Computed values

crystal & symmetry & case & theory & remark & result & experiment \\
\hline
Rb2SnZn2Te4 & C2/m & - & PET-MAD-S 1.6 (machine-learned potential) & - & arithmetic mean of the Voigt and Reuss shear moduli 12.94 GPa; modulus of elasticity (Hill average) 32.16 GPa; ν$_{VRH}$ 0.243; longitudinal wave speed c$_L$ in a polycrystal 2.756 km/s; isotropic aggregate V$_S$ 1.606 km/s; Θ$_D$ (elastic) 163.3 K & - \\
VW intermetallic & - & slab model of the (100) surface, about 8 Å thick, with Ta for the outermost V & BEEF-vdW & - & workfunction 4.29 eV & - \\
Br$_3$ClGeRb$_2$ & Immm, #71 & - & r²SCAN & - & bulk modulus B 19 GPa & - \\
Mg$_2$O$_4$Si & I$\bar{4}$2d, #122 & neutral interstitial silicon, 56-atom cell & HSE & - & calculated largest energy gap near the Fermi level 3.312 eV; calculated electronic gap between occupied and empty levels 3.312 eV & undoped Mg2O4Si (forsterite, olivine, Pnma): band gap 8.8 eV (approximate) \\
fergusonite LaNbO$_4$ & C2/c, #15 & lanthanum-site vanadium, 1 in 4 & PBEsol+SOC & - & net μ$_{spin}$ per cell 1.998 μB; largest local magnetic moment (spin contribution) 1.804 μB; magnitude of the largest atomic orbital magnetic moment 0.040 μB & - \\
CoRhAs2S2 & P21 & - & revTPSS & - & calculated band gap 0.90 eV & - \\
TiNbRu$_3$Al intermetallic & Amm2, #38 & (010) surface, 8.6 Å film & r²SCAN & - & average distance from each atom to its closest neighbor 2.591 angstrom; film thickness measured between the outermost atomic centers 6.567 angstrom; closest atom–atom distance 2.532 angstrom & - \\
orthorhombic Cu2CeLa3O8 & Amm2 & - & GGA-PBEsol & - & volume per atom 13.6 Å3/atom & - \\
orthorhombic KNbO$_3$ & - & potassium-site hafnium, 25% Hf & r²SCAN & doubtful: the moment doesn't fit the electron count, so bands are partly filled on this k-mesh & calculated largest energy gap near the Fermi level 2.819 eV; calculated electronic gap between occupied and empty levels 0.000 eV & - \\
mercury indium selenide (Hg$_2$InSe) & C2/m, #12 & (110) surface, 3.9 Å film & HISS & - & VBM depth below vacuum 4.96 eV & - \\
niobium platinum silicide (NbPtSi) & Pnma, #62 & niobium-site hafnium, 1 in 8 & vdW-DF2 & - & ΔE$_{sub}$ -0.85 eV & - \\
Ba$_2$CuO$_8$P$_2$(001) surface & C2/m, #12 & 19.8 Å film & PBEsol+DMFT & not the ground state & maximum PM-phase persistent d-shell moment 0.859 μB; largest instantaneous d-shell magnetic moment 0.938 μB & - \\